DFT results

Nb₂Ru (P3̄m1), at 4 GPa by HISS -> DOS within ~0.2 eV of EF 0.284 states/eV per atom
TiRu₅Al₄ (P4/mmm) by DFT (r2SCAN) -> DOS within ~0.2 eV of EF 0.714 states/eV per atom
Cu3Au-type Pt₃In, +1.5% uniaxial strain along [111] by rev-vdW-DF2 -> DOS within ~0.2 eV of EF 0.787 states/eV per atom, ⟨vF⟩ 3.845 10⁵ m/s, ΔE vs. the undeformed cell 2.507 meV/atom, σ (uniaxial, tension positive) 3.326 GPa
Ti₆Al₂As (P6̄2m), on the lattice of Ti6Ga2As by OFR2 -> DOS within ~0.2 eV of EF 0.830 states/eV per atom